Calculated properties

Crystal & Symmetry & Theory & Result \\
\hline
Lu(BF$_{4}$)F$_{2}$ & P$\bar{4}$ & r²SCAN & total magnetic moment per atom 0.00 μ_B/atom \\
Li$_{3}$ICl$_{6}$ & P$\bar{1}$ & r2SCAN+D4 & E$_{f}$ -1.36 eV per atom \\